Simulation summary

Formula	Space group	Case	Theory	Remark	Result
La₄P₃F	No. 65	substitutional boron impurity at the phosphorus site (site 1 of 2), 1/12 substitution	r2SCAN+SOC	-	density of states N(E) averaged over approximately EF ± 0.4 eV 0.384 states/eV per atom
PtPd₅	No. 12	-	optB88-vdW	-	density of states N(E) averaged over approximately EF ± 0.4 eV 1.707 states/eV per atom
Cu₂ZrTe₃	No. 12	substitutional bismuth impurity at the tellurium site (next to 2 Cu and 2 Zr), 1/12 substitution	N12	-	density of states N(E) averaged over approximately EF ± 0.4 eV 0.259 states/eV per atom
A15 Nb₃Si	No. 223	substitutional magnesium impurity at the silicon site, 1/8 substitution	r2SCAN+D3(BJ)-ATM	-	density of states N(E) averaged over approximately EF ± 0.4 eV 1.036 states/eV per atom
YPdTl	No. 157	substitutional indium impurity at the thallium site, 1/9 substitution	HSE06	-	density of states N(E) averaged over approximately EF ± 0.4 eV 0.496 states/eV per atom
LiTcF₆	No. 225	neutral fluorine-site vacancy, periodic cell with 32 atoms	OFR2	doubtful: the average over energy may be far from the value at the Fermi level itself, and can even change the other way	density of states N(E) averaged over approximately EF ± 0.4 eV 1.021 states/eV per atom
Ta₄Cr₇Mo	No. 20	middle dopant pair	HISS	-	density of states N(E) averaged over approximately EF ± 0.4 eV 0.525 states/eV per atom
Ti₂W₇	No. 164	-	r2SCAN+SOC	-	density of states N(E) averaged over approximately EF ± 0.4 eV 0.685 states/eV per atom
TiNbCo₂Al₁₀	No. 139	-	r2SCAN	-	density of states N(E) averaged over approximately EF ± 0.4 eV 0.420 states/eV per atom; excess enthalpy over a mechanical mixture of P4/mmm NbCoAl₅ and P4/mmm TiCoAl₅ -1.846 meV/atom
HfPd₂Cu	No. 59	substitutional niobium impurity at the hafnium site, 1/8 substitution	r2SCAN+SOC	-	density of states N(E) averaged over approximately EF ± 0.4 eV 0.402 states/eV per atom
ZrTi₆Sb₆	No. 191	substitutional magnesium impurity at the titanium site, 1/12 substitution	r2SCAN	-	density of states N(E) averaged over approximately EF ± 0.4 eV 0.515 states/eV per atom
Ti₃CuAl₂	No. 10	substitutional cobalt impurity at the copper site, 1/4 substitution	r2SCAN	-	density of states N(E) averaged over approximately EF ± 0.4 eV 0.917 states/eV per atom
Ni₂CuAl₂	No. 160	-	HSE06	-	density of states N(E) averaged over approximately EF ± 0.4 eV 0.327 states/eV per atom
Hf2TaS3Te3	-	P substituting for Te (site 2 of 3) in a sheet, 1 in 9	HSE06	-	density of states N(E) averaged over approximately EF ± 0.4 eV 0.243 states/eV per atom
Y₅S₇	No. 12	-	OFR2	-	density of states N(E) averaged over approximately EF ± 0.4 eV 0.172 states/eV per atom
ordered HfPtSe₁.₅Te₂.₅	No. 8	substitutional antimony impurity at the tellurium site (site 4 of 5), 20% Sb substitution	MS-PBEl	-	density of states N(E) averaged over approximately EF ± 0.4 eV 0.261 states/eV per atom
Mo₁₂IrNiAl₂	No. 25	neutral nitrogen interstitial, periodic cell with 32 atoms	PBEsol	-	density of states N(E) averaged over approximately EF ± 0.4 eV 0.730 states/eV per atom
ordered Cs₀.₅K₀.₅PbBi	No. 8	substitutional tin impurity at the bismuth site, 1/12 substitution	SOGGA	-	density of states N(E) averaged over approximately EF ± 0.4 eV 0.221 states/eV per atom
TaNbCN	No. 156	-	r2SCAN+D3(BJ)-ATM	-	density of states N(E) averaged over approximately EF ± 0.4 eV 0.361 states/eV per atom
β′-Mg₉Si₅	-	substitutional zinc impurity at the magnesium site (4-fold site), 1/18 substitution	PBEsol	-	density of states N(E) averaged over approximately EF ± 0.4 eV 0.131 states/eV per atom
CuTiGe	I4/mmm	Bi substituting for Ge, 1 in 18	LDA	-	density of states N(E) averaged over approximately EF ± 0.4 eV 0.429 states/eV per atom
Ir₂Co₂PtAl₅	No. 12	-	BLYP	-	density of states N(E) averaged over approximately EF ± 0.4 eV 0.373 states/eV per atom
NbMo₃S₂Se₆	No. 156	neutral sulfur-site vacancy (site 1 of 2), periodic cell with 36 atoms	rev-vdW-DF2	-	density of states N(E) averaged over approximately EF ± 0.4 eV 0.314 states/eV per atom
post-perovskite CaIrO₃	-	substitutional sulfur impurity at the oxygen site (4-fold site), 1/18 substitution	HSE06	-	density of states N(E) averaged over approximately EF ± 0.4 eV 0.225 states/eV per atom
ordered NbSnS₃.₅Se₀.₅	No. 156	substitutional bismuth impurity at the niobium site (next to 3 S and 3 Se), 1/6 substitution	BEEF-vdW	-	density of states N(E) averaged over approximately EF ± 0.4 eV 0.363 states/eV per atom
CaLaN₄	No. 5	-	r2SCAN+D3(BJ)	-	density of states N(E) averaged over approximately EF ± 0.4 eV 0.447 states/eV per atom
Ta₂W₃Mo₂	No. 12	neutral molybdenum antisite on the tungsten site (8-fold site), periodic cell with 28 atoms	HISS	-	density of states N(E) averaged over approximately EF ± 0.4 eV 0.420 states/eV per atom
orthorhombic La₂CuO₄	-	substitutional iridium impurity at the copper site, 1/4 substitution	vdW-DF2	-	density of states N(E) averaged over approximately EF ± 0.4 eV 0.127 states/eV per atom
Mn₂Ni₄Au₂N	No. 139	-	optB88-vdW	not the ground state	density of states N(E) averaged over approximately EF ± 0.4 eV 0.656 states/eV per atom; spin polarization ratio near the Fermi energy -19.50 %; largest single-site spin moment (m_max) 3.246 Bohr magnetons
Ca₄MgIn₃	No. 166	-	HSEsol	-	density of states N(E) averaged over approximately EF ± 0.4 eV 0.384 states/eV per atom
6R-TaSe₂	-	substitutional ruthenium impurity at the tantalum site (site 1 of 2), 1/8 substitution	r2SCAN+D3(BJ)	doubtful: the cells may differ in a second way, such as a distortion that only some of them made, so their differences needn't come from the stated change	density of states N(E) averaged over approximately EF ± 0.4 eV 0.404 states/eV per atom
La₃Y₃ScSe₈	No. 166	-	r2SCAN+SOC	-	density of states N(E) averaged over approximately EF ± 0.4 eV 0.510 states/eV per atom